DFT results

At the DFT (PBEsol) level, CoAsTe (Pmn21) shows a D(E) averaged from about 0.2 eV below to about 0.2 eV above E$_F$ of 0.311 states/eV per atom, a modulus of rigidity (Hill average) of 79.66 GPa, a Hill Young's modulus E$_H$ of 197.0 GPa, a Poisson's ratio (Hill) of 0.237, a polycrystalline P-wave velocity of 5.344 km/s and a shear sound speed (polycrystalline) of 3.139 km/s.